DFT results

* LaY₂SnN [#123]: DFT-r2SCAN interband ε2 (3 eV) 13, interband ε2 (5 eV) 8.0